DFT results

Formula & lab value & Theory & Remark & Result \\
\hline
GaSb$_{0.8125}$As$_{0.1875}$/AlAs, coherently strained to (110)-oriented AlAs$_{0.71}$Sb$_{0.29}$ & - & HSE06 with spin–orbit coupling & - & E$_{c}$(AlAs) - E$_{c}$(GaSb0.8125As0.1875) 0.0755 eV; E$_{v}$(GaSb0.8125As0.1875) - E$_{v}$(AlAs) 1.31 eV; computed band gap E$_{g}$ of GaSb0.8125As0.1875 0.490 eV; computed band gap E$_{g}$ of AlAs 1.87 eV \\
In$_{0.75}$Ga$_{0.25}$As$_{0.5625}$P$_{0.4375}$/InP, coherently strained to (001)-oriented InP & - & HSE06 with spin–orbit coupling & - & E$_{c}$(InP) - E$_{c}$(In$_{0.75}$Ga$_{0.25}$As$_{0.5625}$P$_{0.4375}$) 0.214 eV; E$_{v}$(In$_{0.75}$Ga$_{0.25}$As$_{0.5625}$P$_{0.4375}$) - E$_{v}$(InP) 0.277 eV; computed band gap E$_{g}$ of In$_{0.75}$Ga$_{0.25}$As$_{0.5625}$P$_{0.4375}$ 0.894 eV; computed band gap E$_{g}$ of InP 1.38 eV \\
β-Al0.25Ga1.75O3/β-Al1.25In0.25Ga0.5O3 on β-Ga2O3(−201) & - & a dielectric-dependent hybrid with spin–orbit coupling & - & E$_{c}$(β-Al$_{1.25}$In$_{0.25}$Ga$_{0.5}$O$_{3}$) - E$_{c}$(β-Al$_{0.25}$Ga$_{1.75}$O$_{3}$) 0.617 eV; computed band gap E$_{g}$ of β-Al$_{0.25}$Ga$_{1.75}$O$_{3}$ 5.25 eV; computed band gap E$_{g}$ of β-Al$_{1.25}$In$_{0.25}$Ga$_{0.5}$O$_{3}$ 5.96 eV \\
AgNbO3/Ba0.5Sr0.5Zr0.25Hf0.75O3 on PrScO3(001) & - & a dielectric-dependent hybrid with spin–orbit coupling & this method failed a lab check: barrier for electrons & E$_{c}$(Ba$_{0.5}$Sr$_{0.5}$Zr$_{0.25}$Hf$_{0.75}$O$_{3}$) - E$_{c}$(AgNbO$_{3}$) 2.52 eV \\
β-Ga2O3/β-Al0.25Ga1.75O3 on β-Ga2O3(010) & - & a dielectric-dependent hybrid with spin–orbit coupling & - & E$_{c}$(β-Al$_{0.25}$Ga$_{1.75}$O$_{3}$) - E$_{c}$(β-Ga$_{2}$O$_{3}$) 0.221 eV; computed band gap E$_{g}$ of β-Ga$_{2}$O$_{3}$ 5.04 eV; computed band gap E$_{g}$ of β-Al$_{0.25}$Ga$_{1.75}$O$_{3}$ 5.24 eV \\
In$_{0.4375}$Ga$_{0.5625}$As$_{0.4375}$Sb$_{0.5625}$/In$_{0.125}$Al$_{0.75}$Ga$_{0.125}$As$_{0.1875}$Sb$_{0.8125}$, coherently strained to (001)-oriented InAs & - & HSE06 with spin–orbit coupling & - & E$_{c}$(In$_{0.125}$Al$_{0.75}$Ga$_{0.125}$As$_{0.1875}$Sb$_{0.8125}$) - E$_{c}$(In$_{0.4375}$Ga$_{0.5625}$As$_{0.4375}$Sb$_{0.5625}$) 0.932 eV; E$_{v}$(In$_{0.4375}$Ga$_{0.5625}$As$_{0.4375}$Sb$_{0.5625}$) - E$_{v}$(In$_{0.125}$Al$_{0.75}$Ga$_{0.125}$As$_{0.1875}$Sb$_{0.8125}$) 0.189 eV; computed band gap E$_{g}$ of In$_{0.4375}$Ga$_{0.5625}$As$_{0.4375}$Sb$_{0.5625}$ 0.307 eV; computed band gap E$_{g}$ of In$_{0.125}$Al$_{0.75}$Ga$_{0.125}$As$_{0.1875}$Sb$_{0.8125}$ 1.43 eV \\
GaSb/InAs, coherently strained to (110)-oriented GaSb & the interface of GaSb with InAs: conduction band offset 0.88 eV (in size), valence band offset 0.52 eV (in size) & HSE06 with spin–orbit coupling & - & E$_{c}$(InAs) - E$_{c}$(GaSb) -0.931 eV; E$_{v}$(GaSb) - E$_{v}$(InAs) 0.591 eV; computed band gap E$_{g}$ of GaSb 0.593 eV; computed band gap E$_{g}$ of InAs 0.253 eV \\
β-Ga$_{1.75}$Al$_{0.25}$O$_{3}$/β-Ga$_{0.5}$Al$_{1.5}$O$_{3}$, coherently strained to (010)-oriented β-Al$_{0.5}$Ga$_{1.5}$O$_{3}$ & - & a dielectric-dependent hybrid with spin–orbit coupling & - & E$_{c}$(β-Ga0.5Al1.5O3) - E$_{c}$(β-Ga1.75Al0.25O3) 1.24 eV; computed band gap E$_{g}$ of β-Ga1.75Al0.25O3 5.38 eV; computed band gap E$_{g}$ of β-Ga0.5Al1.5O3 6.78 eV \\
Ge$_{0.9375}$Si$_{0.0625}$/Ge$_{0.71875}$Si$_{0.28125}$, coherently strained to (001)-oriented Si$_{0.375}$Ge$_{0.625}$ & - & HSE06 with spin–orbit coupling & - & E$_{c}$(Ge0.71875Si0.28125) - E$_{c}$(Ge0.9375Si0.0625) -0.0693 eV; E$_{v}$(Ge0.9375Si0.0625) - E$_{v}$(Ge0.71875Si0.28125) 0.228 eV; computed band gap E$_{g}$ of Ge0.9375Si0.0625 0.769 eV; computed band gap E$_{g}$ of Ge0.71875Si0.28125 0.928 eV \\
Zn0.375Cd0.625Se/Zn0.1875Mg0.8125Se0.75Te0.25 on InP(001) & - & HSE06 with spin–orbit coupling & - & E$_{c}$(Zn$_{0.1875}$Mg$_{0.8125}$Se$_{0.75}$Te$_{0.25}$) - E$_{c}$(Zn$_{0.375}$Cd$_{0.625}$Se) 0.984 eV; E$_{v}$(Zn$_{0.375}$Cd$_{0.625}$Se) - E$_{v}$(Zn$_{0.1875}$Mg$_{0.8125}$Se$_{0.75}$Te$_{0.25}$) 0.0927 eV; computed band gap E$_{g}$ of Zn$_{0.375}$Cd$_{0.625}$Se 1.62 eV; computed band gap E$_{g}$ of Zn$_{0.1875}$Mg$_{0.8125}$Se$_{0.75}$Te$_{0.25}$ 2.70 eV \\
InAs/In$_{0.25}$Al$_{0.75}$As$_{0.125}$Sb$_{0.875}$, coherently strained to (001)-oriented In$_{0.75}$Al$_{0.25}$As & - & HSE06 with spin–orbit coupling & - & E$_{c}$(In$_{0.25}$Al$_{0.75}$As$_{0.125}$Sb$_{0.875}$) - E$_{c}$(InAs) 1.22 eV; E$_{v}$(InAs) - E$_{v}$(In$_{0.25}$Al$_{0.75}$As$_{0.125}$Sb$_{0.875}$) -0.370 eV; computed band gap E$_{g}$ of InAs 0.316 eV; computed band gap E$_{g}$ of In$_{0.25}$Al$_{0.75}$As$_{0.125}$Sb$_{0.875}$ 1.16 eV \\
Cd0.5625Zn0.4375Se/Hg0.375Zn0.625S0.3125Te0.6875, coherently strained to (001)-oriented Cd0.5625Zn0.4375Se & - & HSE06 with spin–orbit coupling & - & E$_{c}$(Hg0.375Zn0.625S0.3125Te0.6875) - E$_{c}$(Cd0.5625Zn0.4375Se) 3e-05 eV; E$_{v}$(Cd0.5625Zn0.4375Se) - E$_{v}$(Hg0.375Zn0.625S0.3125Te0.6875) -0.840 eV; computed band gap E$_{g}$ of Cd0.5625Zn0.4375Se 1.69 eV; computed band gap E$_{g}$ of Hg$_{0.375}$Zn$_{0.625}$S$_{0.3125}$Te$_{0.6875}$ 0.849 eV \\